DFT results

Gd₂GeO₅ in C2/c, #15 / DFT (r2SCAN) / nearest neighbours (Ge–O) 1.73 Å / nearest neighbours (Gd–O) 2.24 Å
HgMoO₄ in C2/c, #15 / DFT (r2SCAN) / nearest neighbours (Mo–O) 1.72 Å / nearest neighbours (Hg–O) 2.04 Å
Zr₉Se₂ in I4₁/amd, #141 / DFT (r2SCAN) / nearest neighbours (Zr–Se) 2.66 Å / nearest neighbours (Zr–Zr) 2.92 Å
CuGaTeSe in I2₁2₁2₁, #24 / r2SCAN+rVV10 / nearest neighbours (Cu–Se) 2.42 Å / nearest neighbours (Ga–Se) 2.46 Å / nearest neighbours (Cu–Te) 2.54 Å